According to r2SCAN meta-GGA, Be1 Mg3 S1 Se1 Te2 (space group Cm, No. 8) has a mean distance from Te to its 4 nearest neighbours of 2.695 Å and a mean distance from S to its 4 nearest neighbours of 2.457 Å.
At the r2SCAN meta-GGA level, Cu1 Ga1 Hg2 S2 Te2 (space group C2, No. 5) shows a mean distance from Te to its 4 nearest neighbours of 2.719 Å and a mean distance from S to its 4 nearest neighbours of 2.464 Å.